Simulation summary

Within HSE06 on r2SCAN geometries, a Ga atom (neighbours O at 1.84, 1.88 and 1.88 Å; H at 1.58 Å; nearest metal Zn at 2.91 Å; 1.58 Å from the defect) at an O vacancy holding two H (charge 0; as two H on metals; the missing O was bonded to 1 In and 2 Ga; nearest metals Ga at 1.6 Å, In at 2.2 Å, Ga at 2.5 Å, Zn at 2.9 Å and Ga at 3.6 Å) in InGaZnO4 in a low-density amorphous state at 5.53 g/cm³ (remark: such values missed their lab check; a learned potential made the glass) is found to have a ⁷¹Ga quadrupolar coupling constant C_Q of -19.1 MHz and an asymmetry parameter of the nuclear quadrupole interaction of 0.84.